At the r2SCAN+rVV10 level, CsYMnSe3 (space group Cmcm) shows a mean Bader effective charge QB of Cs of 0.81 e, a mean Bader effective charge QB of Y of 1.96 e, a mean Bader effective charge QB of Mn of 1.03 e and a mean Bader effective charge QB of Se of -1.26 e.